Crystal  Symmetry  System  Method  Result
Cu2ZnSnS4  I-4  +0.8% biaxial strain in the (110) plane  HSE06 hybrid DFT  computed min. direct gap 1.466 eV
BeMgS4Zn2  I-42m, no. 121  -  HSE06 hybrid DFT  computed min. direct gap 4.148 eV; hole eff. mass (directional harmonic avg.) 0.480 m_0
Ag2O4PbSi  I-4, no. 82  -  DFT (PBEsol)  computed min. direct gap 1.599 eV
ordered AlP0.5As0.5  R3m, no. 160  biaxially strained by -2.4% in the (10-10) plane, cell otherwise fixed  mBEEF  computed min. direct gap 2.674 eV